Q: What does PBEsol give for a substitutional As impurity at the Sn site (4-fold site) in Ge1 Mg4 Sn3 Sr2 (C222) (1 in 9)?
A: The substitution energy is -0.62 eV.

Task: estimate the HSE06 result for a substitutional Br impurity at the Te site (next to 3 Cd and 1 Mg) in Cd3 Mg3 S4 Te2 (P3m1) (1 in 8) (remark: doubtful: it includes the strain energy of another functional's geometry).
Answer: substitution energy 0.25 eV

Q: What does PBEsol give for a substitutional Pb impurity in hexagonal-diamond germanium (1 in 48)?
A: The substitution energy is 0.89 eV.

Q: What does PBEsol give for Ga substituting for In in Mg4Ag3In (P4/mmm) (1 in 4)?
A: The substitution energy is -0.09 eV.